Computed values

A surface O atom (bonded to H and Hf, and to Hf of the adsorbate; accepting an H bond from O; 0.3 Å below the adsorbate-free surface's top heavy atom) beside intact adsorbed Hf(NMe2)4 on hydroxylated monoclinic HfO2(-111), with 2.3 terminal OH, 2.3 bridging OH and 2.3 H2O per nm² (coverage 0.76 per nm²) was studied in PBEsol ΔSCF on r2SCAN+rVV10 geometries (remark: its lab check passed, but had no case like this; at best metastable, as a reacted form is lower; a bond of the surface opens), where its binding energy E_b of the oxygen 1s level with respect to the vacuum level of the surface without adsorbates (calibrated to one measured line) equals 536.08 eV and its oxygen 1s core-electron binding energy shift (ΔCEBE) from the same level in the substrate equals 1.19 eV.